Calculated properties

## Mg2In6Ga (C2/m)
r2SCAN results
elastic constant (C11): 58.1 GPa
elastic constant (C12): 40.8 GPa
elastic constant (C13): 42.1 GPa
elastic constant (C22): 50.2 GPa
elastic constant (C23): 44.1 GPa
elastic constant (C33): 50.9 GPa